Zn on Hf's site near the interface of amorphous HfO2 on amorphous InGaZn4O7, 5.9 Å into the amorphous HfO2 from interface 1, at a site bonded to 6 O by TASK (remark: one site in one model; includes a wider rearrangement of the stack; involves a charge at which the stack's own anions bond to each other; not converged with the cell's size; the same calculation in HSE06 missed its lab check) → ε(0/-2) − E_VBM, a-InGaZn4O7 0.86 eV
interstitial copper near the interface between amorphous Al2O3 and the underlying amorphous InGaZn4O7, z = 1.8 Å into a-Al2O3 (z = 0 at interface 1), nearest bonded atoms 4 O at q = +3 and 4 O at q = +1 by TASK (remark: one site in one model; not converged with the cell's size; the same calculation in HSE06 missed its lab check) → ε(+2/+1) − E_VBM, a-InGaZn4O7 1.41 eV